Computed values

| crystal | space group | method | result |
|---|---|---|---|
| Ta4RuCo7 | P2/m | SevenNet-0 (machine-learned potential) | shear modulus (Hill average) 52.96 GPa; Young's modulus (Hill average) 146.7 GPa; Poisson's ratio (Hill average) 0.385; longitudinal speed of sound in a polycrystal 4.650 km/s; transverse speed of sound in a polycrystal 2.009 km/s; elastic Debye temperature 287.0 K |
| Ag8Zr | I4/mmm | EAM (force field) | shear modulus (Hill average) 25.91 GPa; Young's modulus (Hill average) 71.16 GPa; elastic constant C11 140.6 GPa; elastic constant C12 50.33 GPa; elastic constant C13 87.41 GPa; elastic constant C33 109.6 GPa |
| GdI3O9 | P21/c | GGA-PBEsol | shear modulus (Hill average) 26.31 GPa; Young's modulus (Hill average) 64.61 GPa; largest spin moment on one atom 6.879 μB; Poisson's ratio (Hill average) 0.228; longitudinal speed of sound in a polycrystal 3.518 km/s; transverse speed of sound in a polycrystal 2.089 km/s |
| MgCdZn4S6 | P3m1 | PET-OMAD-S (machine-learned potential) | shear modulus (Hill average) 25.86 GPa; Young's modulus (Hill average) 68.92 GPa; elastic constant C11 104.0 GPa; elastic constant C12 53.08 GPa; elastic constant C13 43.75 GPa; elastic constant C33 129.8 GPa |
| Mn5In2Al | I4/mmm | GGA-PBEsol | shear modulus (Hill average) 68.60 GPa; Young's modulus (Hill average) 177.2 GPa; elastic constant C11 219.6 GPa; elastic constant C12 113.0 GPa; elastic constant C13 108.9 GPa; elastic constant C33 183.3 GPa |
| hexagonal InGaO3 | P63/mmc | GGA-PBEsol | shear modulus (Hill average) 76.26 GPa; Young's modulus (Hill average) 201.3 GPa; elastic constant C11 278.9 GPa; elastic constant C12 152.5 GPa; elastic constant C13 133.6 GPa |
| WTlCl6 | F-43m | PET-MAD-S 1.6 (machine-learned potential) | shear modulus (Hill average) 5.04 GPa; Young's modulus (Hill average) 13.30 GPa; elastic constant C11 15.58 GPa; elastic constant C12 10.71 GPa; elastic constant C44 8.17 GPa; Poisson's ratio (Hill average) 0.320 |
| SrNi2O6 | P-31m | PET-OMat-S (machine-learned potential) | shear modulus (Hill average) 34.32 GPa; Young's modulus (Hill average) 91.60 GPa; elastic constant C11 130.1 GPa; elastic constant C12 77.82 GPa; elastic constant C13 69.86 GPa; elastic constant C33 134.7 GPa |
| ZnCdSe2 | R3m | Stillinger-Weber (force field) | shear modulus (Hill average) 29.99 GPa; Young's modulus (Hill average) 77.16 GPa; elastic constant C11 112.6 GPa; elastic constant C12 42.92 GPa; elastic constant C13 34.58 GPa; elastic constant C33 95.83 GPa |
| Hg3STe2 | Imm2 | r²SCAN | shear modulus (Hill average) 13.95 GPa; Young's modulus (Hill average) 37.90 GPa; Poisson's ratio (Hill average) 0.358; longitudinal speed of sound in a polycrystal 2.873 km/s; transverse speed of sound in a polycrystal 1.351 km/s; elastic Debye temperature 142.3 K |
| CaSc2O4 | Fd-3m | MACE-MPA-0+D3(BJ) (machine-learned potential) | shear modulus (Hill average) 43.53 GPa; Young's modulus (Hill average) 117.5 GPa; elastic constant C11 159.7 GPa; elastic constant C12 115.7 GPa; elastic constant C44 68.52 GPa; Poisson's ratio (Hill average) 0.350 |
| MgZnHg4Te6 | Cm | PET-OMat-S+D3(BJ) (machine-learned potential) | shear modulus (Hill average) 13.97 GPa; Young's modulus (Hill average) 37.50 GPa; Poisson's ratio (Hill average) 0.343; longitudinal speed of sound in a polycrystal 2.917 km/s; transverse speed of sound in a polycrystal 1.428 km/s; elastic Debye temperature 148.1 K |